Calculated properties

1. ZnRhSc2 (Fm-3m), neutral antisite Zn on the Sc sublattice, 32 atoms per supercell: r2SCAN+SOC density of states within about 0.4 eV of the Fermi level 0.576 states/eV per atom
2. Ga4Ir5Ru (P4/mmm), (101) surface plane, d_slab = 11.2 Å: DFT (r2SCAN) work function 4.5 eV
3. AlAuCa (P31m), neutral antisite Au on the Ca sublattice, 27 atoms per supercell, pure elements as reference: PET-OMat-S (machine-learned potential) formation energy 1.2 eV
4. Al4In3As7 (Cm), neutral H interstitial, 42 atoms per supercell, pure elements as reference: hybrid DFT (HSE06) (remark: doubtful: it includes the strain energy of another functional's geometry) formation energy 1.9 eV
5. V2TiSi6 (C222), (001) surface plane, d_slab = 6.4 Å: DFT (PBEsol) work function 4.2 eV
6. Y8Sn5Bi (I-4), neutral Y-on-Sn antisite (site 2 of 2), 28-atom cell, from the pure elements: DFT (r2SCAN) formation energy 4.1 eV
7. AlCoFe4 (P4/mmm): DFT (r2SCAN) density of states within about 0.4 eV of the Fermi level 0.579 states/eV per atom, spin polarisation near the Fermi level -48.39 %, largest spin moment on one atom 2.910 μB
8. GaIn3N2As2 (Cm), neutral In vacancy (next to 1 N), 48 atoms per supercell: DFT (r2SCAN) (remark: doubtful) net spin moment of the cell 0.250 μB, largest spin moment on one atom 0.106 μB
9. Au3Cu (P63/mmc), (0001) surface, 11.7 Å film: hybrid DFT (HSE06) (remark: doubtful) density of states within about 0.2 eV of the Fermi level 0.252 states/eV per atom
10. VYbO4 (I4_1/amd), (110) surface plane, d_slab = 4.9 Å: HISS largest spin moment on one atom 0.987 μB
11. Zr4Cu4SiGe3As4 (I-42m): PET-OMat-S (machine-learned potential) volume 17 Å³ per atom
12. RbCl3 (P-1): hybrid DFT (HSE06) calculated smallest direct gap 3.995 eV
13. MgSr2PoO6 (C2/m), Br substituting for Po, 1 of 4 replaced: CAM-B3LYP (remark: doubtful: the cell isn't fully relaxed) calculated widest gap near the Fermi level 3.550 eV, calculated gap between filled and empty levels 3.550 eV, net spin moment of the cell 1 μB, largest spin moment on one atom 0.143 μB
14. Ga5P4As (I-4m2): hybrid DFT (HSE06) calculated smallest direct gap 2.231 eV [experiment: GaP0.8As0.2 (alloy, F-43m): smallest direct gap 2.44 eV (polycrystal, 1e+17 carriers per cm³, 300 K, electroreflectance)]
15. Ba3Ta4O12 (Im-3m), Nb substituting for Ta, 1 in 8: DFT (PBEsol) substitution energy 0.3 eV
16. RuPdGa2 (Fm-3m), (110) surface, 6.4 Å film: DFT (r2SCAN) (remark: doubtful) density of states within about 0.2 eV of the Fermi level 0.522 states/eV per atom
17. CuLuSi (P6_3/mmc), Y substituting for Lu, 1 of 8 replaced: DFT (PBEsol) substitution energy -0.1 eV
18. TiHf3Se5Te3 (P3m1): v2-sregTM density of states within about 0.4 eV of the Fermi level 0.283 states/eV per atom
19. PtRh2V (Ama2), (100) surface plane, d_slab = 8.6 Å: MS1 work function 5.2 eV
20. NaRb2As (P6_3/mmc), Te substituting for As, 1 of 8 replaced: mBEEF (remark: doubtful: it includes the strain energy of another functional's geometry) substitution energy -1.1 eV
21. Sc4C2SbTe (P-6m2), (11-20) surface plane, d_slab = 6.9 Å: TM electron affinity 3.5 eV
22. Al8Ga3La3 (Immm), Sn substituting for Ga (10-fold site), 1 of 9 replaced: DFT-LDA (remark: doubtful: it includes the strain energy of another functional's geometry) substitution energy 0.5 eV
23. Pd2Ni3Fe3 (Cmmm): PET-OMat-S (machine-learned potential) formation energy 0.0 eV per atom
24. Fe3TiC (Pm-3m), Nb substituting for Ti, 1 of 8 replaced: rMS-RPBEl density of states within about 0.4 eV of the Fermi level 0.552 states/eV per atom